When the (001) surface plane of Ag₂HgGeSe₄ (I4̄2m) is calculated with r²SCAN+rVV10, the valence band maximum below the vacuum level is 5.28 eV.
We ran r²SCAN on LuYO₃ (Pnma) and found that its ΔEf is -3.79 eV atom⁻¹.
We ran vdW-DF3-opt2 on LaTe₂ (P3̄m1) and found that its net spin moment is 0.00 Bohr magnetons per atom.
We ran r²SCAN on CsRh₂P₂ (I4/mmm) and found that its shear modulus G is 41 GPa and its elastic modulus is 100 GPa.
When the (011) surface of MnP-type PtGe (Pnma) is calculated with r²SCAN+rVV10, the WF is 4.87 eV.
When LuBiO₃ (R3c) is calculated with HSE06, the calculated band gap is 4.42 eV.
When Ca₇Sn₁₆WO₃₂ (P1) is calculated with r²SCAN, the mean atomic volume is 15.2 Å3/atom.
We ran r²SCAN on the (101̄0) surface plane of Ti₃GeC₂ (P6₃/mmc) and found that its fluorine adsorption energy calculated with the r²SCAN functional is -1.84 eV.
We ran PBEsol on the (013̄) surface plane of Ti₄Nb₃Mo₂ (P1̄) and found that its γ_surf is 2.28 J/m².
We ran r²SCAN on Li60BiTa11O60 (C2/m) and found that its net spin moment is 0.00 Bohr magnetons per atom.
When CdSc₂O₄ (Fd3̄m) is calculated with r²SCAN+rVV10, the density is 4.90 g cm⁻³, the energy relative to competing phases is 11 meV per atom and the atomization energy per atom is 6.18 eV atom⁻¹.
When Al4TiO8 (C2/m) is calculated with HSE06, the calculated smallest valence-to-conduction band separation at the same k-point is 4.19 eV.
When LiCuAl₂Te₄ (I4̄) is calculated with r²SCAN+rVV10, the density is 4.69 g cm⁻³, the energy relative to competing phases is 10 meV per atom and the atomization energy per atom is 3.51 eV atom⁻¹.
When the (112̄4) surface plane of FeAs (P6₃/mmc) is calculated with r²SCAN, the γ_surf is 0.93 J/m².
When the (112) surface plane of BaPdSn₃ (I4mm) is calculated with RPBE (remark: on the Pd side of (112), C next to Pd, O to Ba and Sn), the RPBE energy barrier for CO₂ dissociation from the molecularly adsorbed state is 1.47 eV, the RPBE activation energy for CO₂ dissociation from the gas phase is 1.341 eV and the ETS for CO₂ dissociation in RPBE is 1.34 eV.
When Ti2Nb2C3 (C2/m) is calculated with r²SCAN, the mean atomic volume is 12.1 Å3/atom.
We ran PBEsol on Cr₃AlC₂ MAX phase and found that its maximum atomic magnetic moment μ_max is 0.55 μ_B, its magnetization is 0.24 T, its absolute spin polarisation at the Fermi level is 9 % and its magnetic energy difference ΔE = E_other − EFM (lowest-energy other order) is 10 meV per magnetic atom.
We ran r²SCAN on the (100) surface plane of Ba₁₅MgZr₁₂Ti₄O₄₈ (Cm) and found that its γ_surf is 1.00 J/m².
We ran PBEsol on η-Nb₃Cr₃C and found that its compression modulus is 254 GPa.
We ran r²SCAN on a H interstitial defect in Ta₆Al₇ (R3̄m) and found that its binding energy of an extra hydrogen atom to the host lattice is 0.04 eV, its effective volume of one added hydrogen atom is 2.7 Å³ and its difference in total cell magnetic moment (with minus without one interstitial H atom) is 0.00 μ_B.
We ran r²SCAN+rVV10 on Ga₄Al₂O₉ (P3̄c1) and found that its mean atomic volume is 9.2 Å3/atom.
When K₂HfF₆ (Fm3̄m) is calculated with r²SCAN, the density is 4.02 g cm⁻³, the energy relative to competing phases is 94 meV per atom and the atomization energy per atom is 5.11 eV atom⁻¹. When K2HfF6 (C2/c) is measured, the density is 4.76 g/cm³.
We ran r²SCAN on the (01-12) surface of Ba3SrTa2O9 (P-3m1) and found that its valence band maximum below the vacuum level is 5.38 eV.
We ran r²SCAN+rVV10 on GaSn₂Bi (I4̄2d) and found that its mean atomic volume is 33.4 Å3/atom.